Computed values

1. a-SiO₂ (1.4 free OH nm⁻²), etch step (*O)SiF3 + HF(g) + HF(g) → *OH + HF(g) + SiF4(g) (HF breaking the last Si-O back bond, with a second HF as the proton's relay; once the site has reacted with 2 HF), initial d(Si-F) = 1.56, 1.57, 1.58 Å and d(Si-O) = 1.59 Å at the reacting Si, 1.59 Å bond broken, cell area 1.45 nm²: HSE06-D3(BJ)//r2SCAN+rVV10 (remark: r2SCAN+rVV10 missed its lab check on barriers; a higher saddle may lie on the way; one patch of a glass that a learned potential made; one site of one small amorphous model; the surface is metastable, as it has a lower form) forward barrier from the adsorbed state 1.15 eV, transition-state energy minus the sum of the isolated reactant energies 0.02 eV, ΔE‡_rev (adsorbed products → TS) 0.78 eV, overall energy barrier (largest increase from any state to a subsequent one, including desorption) 1.24 eV